First-principles data

Task: estimate the r²SCAN result for Pd substituted at the Ti position in non-crystalline TiB<sub>2</sub> (avg. over sites) (remark: not checked against measurements; a learned potential made the glass; some hops end in hardly any well; some hops differ from the host atom's; sites were chosen for an easy hop of the host's atom).
Answer: Q − Q<sub>self</sub> for the vacancy hop, with Ti as the self-diffusing atom (barrier difference less binding) -1.00 eV